DFT results

MACE-MPA-0 (machine-learned potential) gives the (11-20) surface of CoPd (P-6m2) (9.3 Å film) a γ_surf of 1.61 J/m².
DFT (LDA) predicts that BiY2O2(101) surface (I4/mmm) (thickness t = 7.4 Å) (remark: doubtful: it includes the strain energy of another functional's geometry) has a γ_surf of 1.16 J/m².
DFT-PBEsol gives L12 Ni3Fe(111) surface (thickness t = 4.0 Å) a γ_surf of 2.34 J/m².
DFT (LDA) gives the (100) surface of α-CsHF2 (I4/mcm) (9.2 Å film) (remark: doubtful: it includes the strain energy of another functional's geometry) a γ_surf of 0.28 J/m².
RPBE predicts that MoNb(110) surface (Pm-3m) (thickness t = 13.7 Å) (remark: doubtful: it includes the strain energy of another functional's geometry) has a γ_surf of 2.52 J/m².
PET-MAD-S 1.6 (machine-learned potential) predicts that epsilon-tantalum nitride(10-10) surface (P-62m) (thickness t = 12.1 Å) has a γ_surf of 2.86 J/m².
DFT (LDA) predicts that the (110) surface of TiO2(B) (C2/m) (10.6 Å film) has a γ_surf of 0.86 J/m². Measurements on TiO2 (rutile, P42/mnm) find a mean surface energy of 2.2 J/m² (surface enthalpy).
DFT-PBEsol gives the (010) surface of GeSiO4 (Cmmm) (6.1 Å film) a γ_surf of 0.93 J/m².
DFT-PBEsol gives tetragonal lithium indium oxide(001) surface (thickness t = 9.5 Å) (remark: doubtful: it includes the strain energy of another functional's geometry) a γ_surf of 0.95 J/m².
DFT-r2SCAN gives ordered AlP0.4As0.6(100) surface (Imm2) (thickness t = 7.9 Å) (remark: doubtful: it includes the strain energy of another functional's geometry) a γ_surf of 0.92 J/m².
revPBE+D3(BJ) predicts that the (100) surface of InGa2Al2As5 (I-4m2) (4.1 Å film) (remark: doubtful: it includes the strain energy of another functional's geometry) has a γ_surf of 0.82 J/m².
PET-OMat-S (machine-learned potential) gives the (010) surface of NbWMo2 (Cmmm) (6.7 Å film) a γ_surf of 2.79 J/m².
DFT-PBEsol gives hexagonal sodium antimonide(0001) surface (P6_3/mmc) (thickness t = 14.3 Å) (remark: doubtful: it includes the strain energy of another functional's geometry) a γ_surf of 0.29 J/m².
DFT (LDA) gives the (010) surface of Al4AsSb3 (Cm) (6.4 Å film) (remark: doubtful: it includes the strain energy of another functional's geometry) a γ_surf of 0.77 J/m².
DFT-PBE gives niobium diarsenide(110) surface (C2/m) (thickness t = 9.3 Å) (remark: doubtful: it includes the strain energy of another functional's geometry) a γ_surf of 1.26 J/m².
WC predicts that the (10-10) surface of hcp Ir (P63/mmc) (7.1 Å film) (remark: doubtful: it includes the strain energy of another functional's geometry) has a γ_surf of 2.58 J/m².
DFT-r2SCAN gives the (100) surface of PaSb2 (P4/nmm) (6.4 Å film) a γ_surf of 1.13 J/m².
DFT-PBE gives the (11-20) surface of TaMoCN (P-6m2) (5.4 Å film) (remark: doubtful: it includes the strain energy of another functional's geometry) a γ_surf of 1.03 J/m².
DFT-PBE predicts that ordered Sn0.5Si0.5O2(010) surface (Cmmm) (thickness t = 12.9 Å) (remark: doubtful: it includes the strain energy of another functional's geometry) has a γ_surf of 1.03 J/m².
RPBE gives CuPt-ordered GaP0.5As0.5(11-20) surface (R3m) (thickness t = 4.0 Å) (remark: doubtful: it includes the strain energy of another functional's geometry) a γ_surf of 0.41 J/m².
DFT-r2SCAN gives Al3Lu(0001) surface (P6_3/mmc) (thickness t = 4.6 Å) a γ_surf of 1.28 J/m².
PET-OMat-S (machine-learned potential) predicts that the (11-20) surface of Sn2PbSi (R3m) (4.5 Å film) has a γ_surf of 0.43 J/m².
PW91 gives Sn2CaMg2S5(100) surface (I4/mmm) (thickness t = 6.0 Å) (remark: doubtful: it includes the strain energy of another functional's geometry) a γ_surf of 0.76 J/m².
PET-OMAD-S (machine-learned potential) gives strontium hydride(111) surface (Fm-3m) (thickness t = 6.8 Å) a γ_surf of 0.36 J/m².